Task: estimate the MACE-MPA-0 (machine-learned potential) result for Y3NbO7 (Cmcm).
Answer: compression modulus 158 GPa

Task: estimate the SevenNet-l3i5 (machine-learned potential) result for TaWGeSi$_{3}$ (Amm2, #38).
Answer: compression modulus 202 GPa

Task: estimate the SevenNet-l3i5 (machine-learned potential) result for ordered Mg$_{0.5}$Zn$_{0.5}$F$_{2}$ (I4$_{1}$md, #109).
Answer: compression modulus 94 GPa

Q: What does PET-OMAD-S (machine-learned potential) give for TiPd3Si3Ge (Pm)?
A: The compression modulus is 143 GPa.

Q: What does MACE-MPA-0 (machine-learned potential) give for Au$_{4}$CuAgSn$_{6}$ (P3m1, #156)?
A: The compression modulus is 66 GPa.

Task: estimate the DFT (PBEsol) result for B2 ruthenium monoaluminide (Pm$\bar{3}$m, #221).
Answer: compression modulus 220 GPa
Measurements on it find a bulk modulus of 208 GPa.

Q: What does MACE-MPA-0 (machine-learned potential) give for InAlO$_{3}$ (Cm, #8)?
A: The compression modulus is 89 GPa.

Task: estimate the MACE-MPA-0 (machine-learned potential) result for Fe$_{6}$CoNiB$_{8}$ (Pm, #6).
Answer: compression modulus 250 GPa

Q: What does DFT (PBEsol) give for Na3P2NO6 (Imm2)?
A: The compression modulus is 23 GPa.

Task: estimate the PET-OMat-S (machine-learned potential) result for ordered Sc$_{0.8}$In$_{0.2}$N (R$\bar{3}$m, #166).
Answer: compression modulus 187 GPa

Task: estimate the SevenNet-l3i5 (machine-learned potential) result for Au2Ag5PdIn2 (Pm).
Answer: compression modulus 84 GPa

Q: What does PET-OMat-S (machine-learned potential) give for ordered PbS$_{0.8}$Se$_{0.2}$ (Immm, #71)?
A: The compression modulus is 49 GPa.

Q: What does PET-OMAD-S (machine-learned potential) give for NaLaGa$_{8}$ (C2/m, #12)?
A: The compression modulus is 54 GPa.

Task: estimate the PET-MAD-S 1.6 (machine-learned potential) result for Mg4TeSSe2 (I-42m).
Answer: compression modulus 47 GPa

Q: What does DFT (r2SCAN) give for AgSb (P4/mmm, #123)?
A: The compression modulus is 72 GPa.

Task: estimate the PET-OMat-S (machine-learned potential) result for Mn$_{2}$ZnAl (P4/mmm, #123).
Answer: compression modulus 103 GPa

Task: estimate the DFT (PBEsol) result for CoCuSn$_{2}$ (P$\bar{3}$m1, #164).
Answer: compression modulus 115 GPa

Q: What does GFN1-xTB (tight binding) give for AlIn2GaN4 (Pm)?
A: The compression modulus is 85 GPa.

Task: estimate the DFT (PBEsol) result for RuPd3 (Pm-3m).
Answer: compression modulus 238 GPa

Task: estimate the SevenNet-l3i5 (machine-learned potential) result for Al$_{3}$V$_{3}$N$_{8}$ (R3, #146).
Answer: compression modulus 141 GPa

Task: estimate the DFT (PBEsol) result for YSc$_{2}$InN$_{4}$ (C2/m, #12).
Answer: compression modulus 190 GPa

Task: estimate the PET-MAD-S 1.6 (machine-learned potential) result for AuCuSn$_{2}$ (P$\bar{3}$m1, #164).
Answer: compression modulus 82 GPa

Task: estimate the rigid-ion Morse (force field) result for GeSn$_{2}$SiO$_{8}$ (P2/m, #10).
Answer: compression modulus 253 GPa

Q: What does MACE-MPA-0 (machine-learned potential) give for Ca$_{2}$ZnCdO$_{4}$ (P$\bar{4}$2m, #111)?
A: The compression modulus is 80 GPa.

Q: What does SevenNet-l3i5 (machine-learned potential) give for TlBiSeTe (R3m, #160)?
A: The compression modulus is 29 GPa.

Q: What does PET-OMAD-S (machine-learned potential) give for Ga$_{2}$AlAs$_{2}$Sb (I$\bar{4}$m2, #119)?
A: The compression modulus is 58 GPa.

Task: estimate the MACE-MPA-0 (machine-learned potential) result for CdZnSn$_{2}$O$_{6}$ (R3, #146).
Answer: compression modulus 129 GPa

Task: estimate the DFT (PBE) result for ordered Sn$_{0.2}$Si$_{0.8}$C (P3m1, #156).
Answer: compression modulus 188 GPa

Task: estimate the PET-MAD-S 1.6 (machine-learned potential) result for Pt6GeGa2 (P-6).
Answer: compression modulus 179 GPa

Q: What does PET-OMat-S (machine-learned potential) give for ScZn$_{2}$ (I4$_{1}$/amd, #141)?
A: The compression modulus is 71 GPa.

Q: What does DFT (r2SCAN) give for ordered Cs$_{0.25}$Rb$_{0.75}$F (Pm$\bar{3}$m, #221)?
A: The compression modulus is 29 GPa.

Q: What does SevenNet-l3i5 (machine-learned potential) give for GaAl$_{2}$As$_{3}$ (Immm, #71)?
A: The compression modulus is 77 GPa.